Calculated properties

crystal, space group, system, method, remark, Seebeck coefficient S at T = 900 K and doping concentration 1e+18 cm⁻³ [μV K⁻¹], Seebeck coefficient S at T = 900 K and doping concentration 1e+19 cm⁻³ [μV K⁻¹], Seebeck coefficient S at T = 900 K and doping concentration 1e+20 cm⁻³ [μV K⁻¹], Seebeck coefficient S at T = 900 K and doping concentration 1e+21 cm⁻³ [μV K⁻¹]
tetragonal Ga2TeS2, "I41md, No. 109", p-type carriers, r²SCAN+SOC, -, 791, 592, 395, 201
monoclinic PZT 50/50, "Cm, No. 8", p-type carriers, HSE06+SOC, -, 630, 433, 252, 129
LaBiOS2, P4/nmm, holes, r²SCAN+SOC, "The undoped crystal's own electrons and holes change the coefficient by 10 μV/K or more up to 10¹⁸ per cm³ at 600 K and up to 10¹⁹ at 900 K, and the second set's often at heavier doping and lower temperature too. Those values, of which some even have their sign reversed, hang on the gap, and on giving electrons and holes the same relaxation time. r2SCAN usually makes a gap too narrow. HSE06 gives these bands a gap of 0.68 eV", -101, 129, 225, 100
triclinic Ca2(Se2O5)(SeO3), "P-1, No. 2", mobile electrons, HSE06+SOC, -, -732, -533, -334, -127
rhombohedral CoSc7Cl12 (cobalt scandium chloride), "R-3, No. 148", mobile electrons, HSE06+SOC, "The electrons are so heavy that they may hop rather than move in bands, which the calculation assumes", 326, 314, 102, -188
Cu2ZnGeSe4, I-4, holes, HSE06+SOC, -, 658, 484, 294, 137
tetragonal GaTiSbO6, "P42nm, No. 102", p-type carriers, r²SCAN+SOC, -, 696, 498, 302, 129
Tl3SbS3, R3m, holes, HSE06+SOC, -, 718, 521, 328, 162